Simulation summary

At the r²SCAN level, the V_Ca^0 defect in Ca2Zn2SiGe (P-6m2) (24-atom cell, from the pure elements) shows a ΔEf of 3.58 eV. According to PBEsol, the Hf_Ba defect (14-fold site) in intermetallic Ba5Ga5Sn (P-6m2) (1 in 15) has a N(E) within ~0.4 eV of EF of 0.455 states/eV per atom. When undoped SnS2 (P-3m1) is measured, the band gap is 2.28 eV (single crystal, 300 K, indirect, XPS and IPES). According to HSE06, the W_Sn defect in 1T-tin disulfide (1 in 9) has a computed largest eigenvalue gap in the neighborhood of the Fermi level of 0.788 eV, a computed gap between the highest occupied and lowest unoccupied levels of 0.788 eV, a total spin moment per cell of 2 Bohr magnetons and a highest spin moment of any atom of 1.320 Bohr magnetons. According to r²SCAN, a (100)-oriented intermetallic NiBi4 surface (P4/nbm) (9.7 Å film) has a work function Φ of 3.66 eV. According to r²SCAN, a (100)-oriented GaAl4N2P3 surface (I-4m2) (7.2 Å film) has an average nearest-neighbour interatomic distance of 2.051 Å, an extent of the slab's atomic coordinates along the surface normal of 6.081 Å and a shortest interatomic distance d_min of 1.861 Å. According to PBEsol+D3(BJ), Ba2Ca2Ag4Te3SF4 (I4mm) has a me* of 0.24 m₀. According to HSE06, the (001) surface of AgSbS2 (P2/c) (16.2 Å film) has a conduction band minimum below the vacuum level of 3.84 eV. According to rMS-RPBEl, intermetallic In4Bi (C2/m) (remark: doubtful: it includes the strain energy of another functional's geometry) has a heat of formation of 0.02 eV per atom. According to PBEsol, the Ag_Ru defect in intermetallic RuFeRhGa (F-43m) (1 in 8) has a substitution energy E_sub of 0.78 eV. According to MS1, the Pb_Ga defect (site 5 of 7) in Ga7AlTe4Se4 (P3m1) (1 in 21) (remark: doubtful: it includes the strain energy of another functional's geometry) has a substitution energy E_sub of 1.59 eV. According to PBEsol, a (100)-oriented intermetallic TiRh2Al surface (I4/mmm) (6.2 Å film) has a N(E) within ~0.2 eV of EF of 0.943 states/eV per atom. According to r²SCAN, BaIn3Bi2 (C2/m) has a N(E) within ~0.4 eV of EF of 0.370 states/eV per atom, an arithmetic mean of the Voigt and Reuss shear moduli of 10.65 GPa, a Hill Young's modulus EH of 28.20 GPa, a Poisson's ratio (Hill) of 0.324, a longitudinal sound speed in the polycrystalline material of 2.344 km/s and a transverse acoustic velocity vT in polycrystalline form of 1.195 km/s.